{"formula": "wurtzite CdSe", "case": "point defect N(Se)", "xc": "DD-RSH-CAM", "nearest-neighbour N–Se distance, charge state +3 [Å]": 1.73, "distance of the N atom from the lattice site, charge +3 [Å]": 2.30, "nearest-neighbour N–Se distance, charge state +2 [Å]": 1.81, "distance of the N atom from the lattice site, charge +2 [Å]": 1.36, "nearest-neighbour N–Cd distance, charge state 0 [Å]": 2.17, "distance of the N atom from the lattice site, charge 0 [Å]": 0.46}